Simulation summary

According to r2SCAN meta-GGA, BaAlRhO₄ [R3̄m] has a computed minimum direct band gap of 0.33 eV.
At the r2SCAN meta-GGA level, GeN [C2/m] shows a computed minimum direct band gap of 2.07 eV.
At the r2SCAN+rVV10 level, BiCd₃Br₃ [Pm] shows a net magnetic moment μ of 0.0 Bohr magnetons per atom.
At the r2SCAN+U level, TiNb₂O₆ [P4₂/mnm] shows a mass per unit volume of 5.36 g/cm3, an energy relative to the most stable decomposition products of 34 meV atom⁻¹ and a DOS at the Fermi level of 0.18 per eV per atom.
According to r2SCAN meta-GGA, Sr₂InF₇ [Pnma] has a mass per unit volume of 5.01 g/cm3 and a cohesive energy (E_coh) of 4.87 eV per atom.
At the r2SCAN+rVV10 level, AgBi₂SbO₆ [P1̄] shows a computed energy gap of 2.4 eV.
According to r2SCAN meta-GGA, Sc₅MgSi [C2/m] has a net magnetic moment μ of 0.2 Bohr magnetons per atom.
According to r2SCAN+U, KFePdF₆ [I4/mmm] has an energy gain ΔE of the lowest spin order identified, collinear or noncollinear, vs. the candidate's own order of 0.0 meV per magnetic atom, a frozen-geometry noncollinear (NCL) energy gain of 0.0 meV per magnetic atom, a stabilisation energy of non-collinear magnetic order with respect to the lowest-energy collinear order of 0.0 meV per magnetic atom, an energy gain of noncoplanar order over the lowest coplanar or collinear state of 0.0 meV per magnetic atom, an energy of the FM state above the lowest magnetic order (collinear or noncollinear) of 212 meV per magnetic atom and a magnetization allowing for noncollinear spins of 0.00 T.
According to r2SCAN meta-GGA, the (110) surface of ordered Sn₀.₅Ge₀.₅ [P2₁/m] has a surface energy of 0.8 J m-2.
At the r2SCAN+rVV10 level, the (110) surface of As₄Te₄ [P2₁/c] shows a surface energy of 0.2 J m-2.
At the r2SCAN meta-GGA level, Pt2TiGe [I4/mmm] shows a mean atomic volume of 16 Å^3/atom.
At the r2SCAN meta-GGA level, Ca₂Ag₂SiO₅ [C2] shows a ΔH_f of -2.3 eV per atom.
According to DFT-LDA, Co6Ni3In14 [C222] (remark: the magnetic order is undecided) has a maximum atomic magnetic moment μ_max of 1.03 μB, a magnetisation μ_0M of 0.00 T, an absolute spin polarisation at the Fermi level of 0.00 % and a lowest energy among non-FM spin configurations, referenced to FM of -1 meV per magnetic atom.
According to r2SCAN meta-GGA, Mn₂IrPtAlSi [P2₁/m] has a ΔH_f of -0.7 eV per atom.
At the HSE06 with spin-orbit coupling level, LiBi₂AsTe₂ [P3̄m1] shows an energy gap E_g from HSE06 with spin-orbit interaction of 0.00 eV and a signed inversion gap at the HSE06 level (positive if normal, negative if inverted) of -0.38 eV.
At the r2SCAN+U level, FeScRuO₅ [P2₁/c] shows a maximum atomic magnetic moment μ_max of 3.88 μB, a magnetisation μ_0M of 0.00 T and a lowest energy among non-FM spin configurations, referenced to FM of -101 meV per magnetic atom.
At the r2SCAN meta-GGA level, Ca₆Ti₅VN₁₂ [Pmm2] shows a maximum atomic magnetic moment μ_max of 0.53 μB, a magnetisation μ_0M of 0.00 T, an absolute spin polarisation at the Fermi level of 0.00 % and a lowest energy among non-FM spin configurations, referenced to FM of -51 meV per magnetic atom.
According to derived from the RPA on the volume (on r2SCAN's orbitals), Pd₃H₂ [Immm] has a mass density ρ within the random phase approximation (RPA) of 10.84 g/cm3.
At the r2SCAN meta-GGA level, Er₂LuC₂ [P2₁/m] shows a mean atomic volume of 19 Å^3/atom.
According to r2SCAN meta-GGA, MgPd2 [Pnma] has a B_0 of 128 GPa.
In experiments on MnF3 (monoclinic, C2/c), the ordered moment is 4 μB (for Mn, neutron diffraction). At the r2SCAN+U level, MnF₃ (manganese trifluoride) [I4₁/a] shows a maximum atomic magnetic moment μ_max of 3.30 μB, a magnetisation μ_0M of 0.66 T and a lowest energy among non-FM spin configurations, referenced to FM of 14 meV per magnetic atom.
According to HSE06 hybrid DFT, KIrO₄ [I4₁/amd] has a computed energy gap of 2.1 eV.
According to r2SCAN meta-GGA, SrAg₂As₂O₇ [P1] has a ΔH_f of -1.5 eV per atom.
According to r2SCAN meta-GGA, Lu₂TiTa₂Ru₁₀Sn₅ [I4/mmm] has a net magnetic moment μ of 0.0 Bohr magnetons per atom.
According to r2SCAN meta-GGA, ZnIn2SiN4 [Pna21] has a net magnetic moment μ of 0.0 Bohr magnetons per atom.
At the r2SCAN meta-GGA level, BaRh₂SiS₆ [Cc] shows a computed minimum direct band gap of 1.60 eV.
According to HSE06 hybrid DFT, Cd₄O(OH)₃Cl₃ [C2/m] has a computed minimum direct band gap of 1.91 eV and a computed electronic band gap E_g with SOC included of 1.90 eV.
At the r2SCAN meta-GGA level, the (101) surface of Sc₃Fe₂RuGa₉ [P4/mmm] shows a surface energy of 1.3 J m-2.
At the r2SCAN meta-GGA level, CeMnSe₃ [Pnma] shows a mass per unit volume of 6.07 g/cm3, a cohesive energy (E_coh) of 4.47 eV per atom and a DOS at the Fermi level of 0.739 per eV per atom.
According to r2SCAN meta-GGA, the (01-12) surface of MgScHfTiO6 [R3] (remark: may be polar) has a surface energy of 1.4 J m-2.
Measurements on ZnAl2S4 (layered hexagonal) find a band gap of 4.36 eV. At the DD-r2SCANH with spin-orbit coupling level, ZnAl₂S₄ (zinc aluminum sulfide) [R32] shows a computed energy gap of 4.5 eV.
According to PBEsol+DMFT at 600 K with a fixed double counting, paramagnetic, La4FeCo2NiSi4 [P-42m] (double counting: fixed, kelvin: 600) has a DMFT bandgap E_g in the PM phase of 0.0 eV, an effective mass enhancement from dynamical mean-field theory of 1.30, a γ_DMFT per f.u. of 14.9 mJ/(mol K²), a maximum persistent local magnetic moment along one axis in the paramagnetic state (DMFT) of 0.30 μB and a maximum instantaneous local moment along a single axis (DMFT) of 1.78 μB.